First-principles data

monoclinic Pb2CoWO6 in C2/m, monoclinic by MS2 -> magnetic moment 0.3 Bohr magnetons per atom
monoclinic C6H4N2S4 in P2_1/c, monoclinic by HISS -> calculated Eg^dir 0.580 eV
rhombohedral Ti3MoN4 in R-3m, rhombohedral, +3% (0001) biaxial strain by r²SCAN -> length of lattice vector a 3.085 Å, lattice parameter c 29.08 Å, volumetric mass density 6.145 g cm⁻³, average distance from each atom to its closest neighbor 2.141 Å, minimum first-shell distance around Ti 2.124 Å, distance from Ti to its farthest first-shell neighbor 2.155 Å
C11H7N in P21, +1.5% biaxial strain in the (001) plane by rVV10 -> hole effective mass mh* harmonically averaged over directions 2.830 mₑ, elastic strain energy 0.299 meV per atom, direction-averaged in-plane stress σip (positive for tension) 0.297 GPa